Computed values

Sb₂SeTe₂ [P1̄, triclinic], 2D slab, 2 layers; MS1; electron affinity 4.49 eV
alpha′-InAg₃ [Pm3̄m, cubic]; LDA+SOC; density of states within about 0.2 eV of the Fermi level 0.308 states/eV per atom; mean Fermi velocity 11.82 10⁵ m/s
KH₃Cu₂P₂O₈F₂ [C2/m, monoclinic], neutral oxygen vacancy (VO) (site 2 of 3), 36-atom cell, from the pure elements; SevenNet-l3i5 (machine-learned potential); formation energy 3.55 eV
KPbBr3 [Cmcm]; DFT-PBEsol; formation energy -1.38 eV/atom
SnNiHf₄ [P4/mcc, tetragonal], (101) surface, 4.2 Å film; DFT-r2SCAN; mean distance to the nearest neighbour 2.646 Å; distance between the film's outermost nuclei 3.432 Å; shortest distance between two atoms 2.371 Å
double perovskite WNiCa₂O₆; DFT-HSE06; shortest distance between two atoms 1.908 Å
NbTeBr₃ [P2/c, monoclinic], substitutional arsenic on the tellurium site (AsTe), 1 in 8; DFT (LDA) (remark: doubtful: it includes the strain energy of another functional's geometry); substitution energy 0.80 eV
tetragonal double perovskite AuAgCs₂Cl₆, substitutional tellurium on the chlorine site (TeCl) (next to 1 Ag), 1 in 24; DFT-PBEsol; net spin moment of the cell 1 μB; largest spin moment on one atom 0.458 μB
Pt₃Rb₂S₄ [Fmmm, orthorhombic], (110) surface, 11.0 Å film; DFT-HSE06 (remark: doubtful: it includes the strain energy of another functional's geometry); surface energy 0.98 J/m2
gamma′-Co₃Ta, substitutional beryllium on the cobalt site (BeCo), 4.17% Be; DFT-HSE06; density of states within about 0.4 eV of the Fermi level 0.345 states/eV per atom
TaTlF₆ [R3̄m, rhombohedral], (112̄0) surface, 11.6 Å film; DFT-HSE06; theoretical band gap 6.20 eV
RhNbP [Pnma, orthorhombic]; DFT-PBEsol; density of states within about 0.4 eV of the Fermi level 0.634 states/eV per atom